DFT results

With RPBE, we obtain for S diffusion along the Σ17 (410)[001] symmetric tilt grain boundary in fcc Cu (remark: the same calculation in r2SCAN missed its lab check) an E_segr vs the solute in its ground-state site in bulk Cu (<0 = bound) of -0.86 eV. With transition-state theory on RPBE//r2SCAN+rVV10, we obtain for the etch step (*O)SiF3 + Cl2(g) → *OCl + SiClF3(g) (Cl2 breaking the last Si-O back bond; once the site has reacted with 1 HF) on α-quartz SiO2(0001) with 9.7 F per nm² (1.44 nm² cell) (remark: r2SCAN+rVV10 missed its lab check on barriers; a lower path may exist) a log10 of the rate of passing over the activation barrier in s⁻¹ per available site, gas reactant at 1 Torr, 25 °C of -47.4, a log10 of the rate of passing over the activation barrier in s⁻¹ per available site, gas reactant at 1 Torr, 250 °C of -26.2 and a log10 of the rate of passing over the activation barrier in s⁻¹ per available site, gas reactant at 1 Torr, 600 °C of -14.8. Calculations on the reaction Si-F + H2S → Si-SH + HF of one molecule with one Si-F bond in FSG (SiOF) with 7 at.% F (modeled as Si36F8O68) (r(Si–F) = 1.58 Å, one bond selected for low ETS, attacked Si CN = 1 (F) + 3 (O), leaving F CN = 1 (Si)) with PBE0-D3(BJ) on r2SCAN+rVV10 geometries (remark: the glass is a bond-switching model) yield a theoretical Eg(Γ) before the molecule arrives of 8.46 eV, a theoretical Γ-point band gap of the supercell in the pre-reaction complex of 6.09 eV, a theoretical supercell bandgap at the Γ point in the transition state of 7.92 eV and a theoretical zone-centre energy gap of the cell at the product geometry of 6.59 eV. Calculations on a Si_Al-Y_Al pair in aluminum nitride (AlN) (charge 0, spin 1/2, about C1 symmetry, nucleus: N with 1 Si at 1.81 Å and 3 Al at 1.90 to 1.96 Å, 1.81 Å from the atom with the most spin) with r2SCAN on HSE06 geometries (remark: in a test radical the isotropic part was over 25% off the all-electron value) yield a ¹⁴N isotropic hyperfine coupling constant of 50.0 MHz and a ¹⁴N dipolar HFCC A_dip (A∥ = A_iso + 2A_dip) of 2.86 MHz.